formula	space group	method	remark	result	measured
Yb2Os2O7	Imma	r2SCAN	-	saturation magnetization 0.18 T; Fermi-level spin polarization -100 %	-
Ir2RuCoLa8	P2/m, #10	r2SCAN	-	total DOS at the Fermi energy calculated with SOC 0.75 per eV per atom; spin-orbit-corrected cohesive energy E_coh 4.91 eV atom⁻¹	-
Bi10Se3	R-3m, #166	r2SCAN+rVV10	metallic, and in good metals electrons carry most of the heat	ratio of bulk to shear moduli (K/G) 1.90; longitudinal elastic wave velocity (v_l) 2.64 km s⁻¹; transverse sound velocity 1.47 km s⁻¹; average speed of sound 1.63 km s⁻¹; Debye temperature θ_D 152 K; minimum lattice thermal conductivity 0.30 W/mK	-
NaBiCrMoO8	I-4	r2SCAN	-	η_Q(Cr) 0.00; Cr quadrupolar coupling magnitude 13.5 MHz; Cr NQR frequency ν_NQR (highest line) 6.75 MHz; molybdenum electric field gradient (V_zz) 3.97 ×10²¹ V/m²; η_Q(Mo) 0.00; Mo quadrupolar coupling magnitude 2.11 MHz	-
AlGaCo2Fe2Mn2	P-4m2, #115	r2SCAN	-	Im ε_inter at ħω = 0.5 eV 33; Im ε_inter at ħω = 0.75 eV 14; Im ε_inter at ħω = 1 eV 18; Im ε_inter at ħω = 1.25 eV 22; Im ε_inter at ħω = 1.5 eV 29; Im ε_inter at ħω = 2 eV 24	-
Cr5TlS8	C2/m, #12	HSE06	-	theoretical band gap 1.85 eV	-
RbCaF3	Pm-3m	r2SCAN	-	modulus of elasticity in shear 29.7 GPa; elastic modulus (E) 75.6 GPa; Poisson's ratio ν 0.27; ρ_calc 3.44 g/cc; bulk modulus under hydrostatic loading 55.1 GPa; universal anisotropy index A^U 0.97	shear modulus 27.28 GPa (cubic perovskite, 298 K, Hill average of measured single-crystal elastic constants, ultrasonic pulse), Poisson's ratio 0.27 (cubic perovskite, 298 K, Hill average of measured single-crystal elastic constants, ultrasonic pulse), density 3.429 g/cm³ (cubic perovskite, 298 K, X-ray density), bulk modulus 50.33 GPa (cubic perovskite, 298 K, adiabatic, from single-crystal elastic constants, ultrasonic pulse)
In3Au2IrY3	P-62m, #189	r2SCAN	-	450 nm reflectance 47 %; 550 nm reflectance 54 %; 633 nm reflectance 48 %; 650 nm reflectance 47 %	-
Mg4Y3Ca	P4/mmm, #123	r2SCAN	-	incompressibility 40 GPa	-
CuMgSr	P-62m, #189	r2SCAN	-	density of states at the Fermi level 0.68 per eV per atom	-
Sn9Ir4Sc11	Cmmm, #65	r2SCAN	-	mean Bader charge on scandium atoms 1.45 e; mean Bader charge on iridium atoms -1.93 e; mean Bader charge on tin atoms -0.92 e	-
Al4AuCa	Cmcm, #63	r2SCAN	-	calcium electric field gradient (V_zz) 2.23 ×10²¹ V/m²; η_Q(Ca) 0.20; Ca quadrupolar coupling magnitude 2.20 MHz; Ca NQR frequency ν_NQR (highest line) 0.470 MHz	-
Mg3RhPd	Cmcm	r2SCAN	-	volume-normalized absorption cross section of a small nanosphere in water (400–700 nm) 24 μm²/μm³; volume-normalized absorption cross section of a small nanosphere in water (700–1350 nm) 5.3 μm²/μm³	-
Nb2MnPt3	Cmmm	r2SCAN	-	volume 15.7 Å³/atom	-
ZrCuTlTeS2	Cmcm, #63	r2SCAN+rVV10	-	total DOS at the Fermi energy calculated with SOC 0.09 per eV per atom	-
LaPd4P2	P42/mnm	r2SCAN	-	wavelength of the reflectance dip 520 nm; R_min at the reflectivity dip 46 %	-